First-principles data

1. Sr2P2TeO9 (P-1, #2), electrons: HSE06 + spin-orbit coupling Seebeck coefficient at 600 K and a carrier concentration of 1e+18 cm⁻³ -666 μV K⁻¹, Seebeck coefficient at 600 K and a carrier concentration of 1e+19 cm⁻³ -467 μV K⁻¹, Seebeck coefficient at 600 K and a carrier concentration of 1e+20 cm⁻³ -269 μV K⁻¹, Seebeck coefficient at 600 K and a carrier concentration of 1e+21 cm⁻³ -78 μV K⁻¹
2. ZrGeTe3Se (Cmc2_1, #36), electrons: HSE06 + spin-orbit coupling Seebeck coefficient at 600 K and a carrier concentration of 1e+18 cm⁻³ -594 μV K⁻¹, Seebeck coefficient at 600 K and a carrier concentration of 1e+19 cm⁻³ -398 μV K⁻¹, Seebeck coefficient at 600 K and a carrier concentration of 1e+20 cm⁻³ -210 μV K⁻¹, Seebeck coefficient at 600 K and a carrier concentration of 1e+21 cm⁻³ -60 μV K⁻¹
3. chalcopyrite MgSnSb2, holes: HSE06 + spin-orbit coupling Seebeck coefficient at 600 K and a carrier concentration of 1e+18 cm⁻³ 520 μV K⁻¹, Seebeck coefficient at 600 K and a carrier concentration of 1e+19 cm⁻³ 326 μV K⁻¹, Seebeck coefficient at 600 K and a carrier concentration of 1e+20 cm⁻³ 155 μV K⁻¹, Seebeck coefficient at 600 K and a carrier concentration of 1e+21 cm⁻³ 54 μV K⁻¹
4. BeCN2 (I-42d, #122), holes: HSE06 + spin-orbit coupling Seebeck coefficient at 600 K and a carrier concentration of 1e+18 cm⁻³ 771 μV K⁻¹, Seebeck coefficient at 600 K and a carrier concentration of 1e+19 cm⁻³ 572 μV K⁻¹, Seebeck coefficient at 600 K and a carrier concentration of 1e+20 cm⁻³ 375 μV K⁻¹, Seebeck coefficient at 600 K and a carrier concentration of 1e+21 cm⁻³ 184 μV K⁻¹
5. tantalum dioxide (TaO2) (I4_1/a, #88), holes: r2SCAN + spin-orbit coupling (remark: The undoped crystal's own electrons and holes change the coefficient by 10 μV/K or more up to 10¹⁸ per cm³ at 300 K, up to 10²⁰ at 600 K and up to 10²⁰ at 900 K, and the second set's often at heavier doping and lower temperature too. Those values, of which some even have their sign reversed, hang on the gap, and on giving electrons and holes the same relaxation time. r2SCAN usually makes a gap too narrow. HSE06 gives these bands a gap of 1.07 eV) Seebeck coefficient at 600 K and a carrier concentration of 1e+18 cm⁻³ -277 μV K⁻¹, Seebeck coefficient at 600 K and a carrier concentration of 1e+19 cm⁻³ -60 μV K⁻¹, Seebeck coefficient at 600 K and a carrier concentration of 1e+20 cm⁻³ 350 μV K⁻¹, Seebeck coefficient at 600 K and a carrier concentration of 1e+21 cm⁻³ 181 μV K⁻¹
6. YInSeS (P-6m2, #187), electrons: HSE06 + spin-orbit coupling Seebeck coefficient at 600 K and a carrier concentration of 1e+18 cm⁻³ -629 μV K⁻¹, Seebeck coefficient at 600 K and a carrier concentration of 1e+19 cm⁻³ -434 μV K⁻¹, Seebeck coefficient at 600 K and a carrier concentration of 1e+20 cm⁻³ -258 μV K⁻¹, Seebeck coefficient at 600 K and a carrier concentration of 1e+21 cm⁻³ -110 μV K⁻¹
7. LaAuTeS (R-3m), holes: r2SCAN + spin-orbit coupling (remark: The undoped crystal's own electrons and holes change the coefficient by 10 μV/K or more up to 10¹⁹ per cm³ at 300 K, up to 10²⁰ at 600 K and up to 10²⁰ at 900 K, and the second set's often at heavier doping and lower temperature too. Those values, of which some even have their sign reversed, hang on the gap, and on giving electrons and holes the same relaxation time. r2SCAN can close a real gap) Seebeck coefficient at 600 K and a carrier concentration of 1e+18 cm⁻³ -39 μV K⁻¹, Seebeck coefficient at 600 K and a carrier concentration of 1e+19 cm⁻³ -10 μV K⁻¹, Seebeck coefficient at 600 K and a carrier concentration of 1e+20 cm⁻³ 103 μV K⁻¹, Seebeck coefficient at 600 K and a carrier concentration of 1e+21 cm⁻³ 44 μV K⁻¹
8. ZnPdF6 (R-3, #148), electrons: r2SCAN + spin-orbit coupling Seebeck coefficient at 600 K and a carrier concentration of 1e+18 cm⁻³ -828 μV K⁻¹, Seebeck coefficient at 600 K and a carrier concentration of 1e+19 cm⁻³ -630 μV K⁻¹, Seebeck coefficient at 600 K and a carrier concentration of 1e+20 cm⁻³ -432 μV K⁻¹, Seebeck coefficient at 600 K and a carrier concentration of 1e+21 cm⁻³ -234 μV K⁻¹
9. rubidium monofluorophosphate (Rb2PO3F) (Pnma, #62), holes: r2SCAN + spin-orbit coupling (remark: The holes are so heavy that they may hop rather than move in bands, which the calculation assumes) Seebeck coefficient at 600 K and a carrier concentration of 1e+18 cm⁻³ 773 μV K⁻¹, Seebeck coefficient at 600 K and a carrier concentration of 1e+19 cm⁻³ 574 μV K⁻¹, Seebeck coefficient at 600 K and a carrier concentration of 1e+20 cm⁻³ 376 μV K⁻¹, Seebeck coefficient at 600 K and a carrier concentration of 1e+21 cm⁻³ 176 μV K⁻¹
10. beryllium silicate (Be2SiO4) (R-3, #148), electrons: r2SCAN + spin-orbit coupling Seebeck coefficient at 600 K and a carrier concentration of 1e+18 cm⁻³ -497 μV K⁻¹, Seebeck coefficient at 600 K and a carrier concentration of 1e+19 cm⁻³ -302 μV K⁻¹, Seebeck coefficient at 600 K and a carrier concentration of 1e+20 cm⁻³ -127 μV K⁻¹
11. BiInTe (Pnma, #62), holes: HSE06 + spin-orbit coupling Seebeck coefficient at 600 K and a carrier concentration of 1e+18 cm⁻³ 44 μV K⁻¹, Seebeck coefficient at 600 K and a carrier concentration of 1e+19 cm⁻³ 340 μV K⁻¹, Seebeck coefficient at 600 K and a carrier concentration of 1e+20 cm⁻³ 180 μV K⁻¹, Seebeck coefficient at 600 K and a carrier concentration of 1e+21 cm⁻³ 48 μV K⁻¹
12. Tl3TaS4 (I-43m, #217), electrons: HSE06 + spin-orbit coupling Seebeck coefficient at 600 K and a carrier concentration of 1e+18 cm⁻³ -595 μV K⁻¹, Seebeck coefficient at 600 K and a carrier concentration of 1e+19 cm⁻³ -398 μV K⁻¹, Seebeck coefficient at 600 K and a carrier concentration of 1e+20 cm⁻³ -211 μV K⁻¹, Seebeck coefficient at 600 K and a carrier concentration of 1e+21 cm⁻³ -95 μV K⁻¹
13. SiAsSe3 (R-3, #148), holes: HSE06 + spin-orbit coupling Seebeck coefficient at 600 K and a carrier concentration of 1e+18 cm⁻³ 576 μV K⁻¹, Seebeck coefficient at 600 K and a carrier concentration of 1e+19 cm⁻³ 378 μV K⁻¹, Seebeck coefficient at 600 K and a carrier concentration of 1e+20 cm⁻³ 185 μV K⁻¹, Seebeck coefficient at 600 K and a carrier concentration of 1e+21 cm⁻³ 49 μV K⁻¹
14. Mg2Si2As3P (C2), holes: HSE06 + spin-orbit coupling Seebeck coefficient at 600 K and a carrier concentration of 1e+18 cm⁻³ 574 μV K⁻¹, Seebeck coefficient at 600 K and a carrier concentration of 1e+19 cm⁻³ 383 μV K⁻¹, Seebeck coefficient at 600 K and a carrier concentration of 1e+20 cm⁻³ 230 μV K⁻¹, Seebeck coefficient at 600 K and a carrier concentration of 1e+21 cm⁻³ 119 μV K⁻¹
15. TiSnO4 (I4_1md, #109), holes: r2SCAN + spin-orbit coupling Seebeck coefficient at 600 K and a carrier concentration of 1e+18 cm⁻³ 657 μV K⁻¹, Seebeck coefficient at 600 K and a carrier concentration of 1e+19 cm⁻³ 459 μV K⁻¹, Seebeck coefficient at 600 K and a carrier concentration of 1e+20 cm⁻³ 265 μV K⁻¹, Seebeck coefficient at 600 K and a carrier concentration of 1e+21 cm⁻³ 100 μV K⁻¹
16. BaZnS2 (Pnma, #62), holes: HSE06 + spin-orbit coupling Seebeck coefficient at 600 K and a carrier concentration of 1e+18 cm⁻³ 613 μV K⁻¹, Seebeck coefficient at 600 K and a carrier concentration of 1e+19 cm⁻³ 416 μV K⁻¹, Seebeck coefficient at 600 K and a carrier concentration of 1e+20 cm⁻³ 226 μV K⁻¹, Seebeck coefficient at 600 K and a carrier concentration of 1e+21 cm⁻³ 76 μV K⁻¹